First-principles data

monoclinic barium bismuthate (C2/m, no. 12), (001)-plane biaxial strain: -2% by PBEsol -> wavenumber of the lowest-lying optical phonon at the Brillouin zone centre (negative if imaginary) 68.53 cm^-1
CaTi2Se5 (C2) by HSE06 -> V/N 25.0 Å³ per atom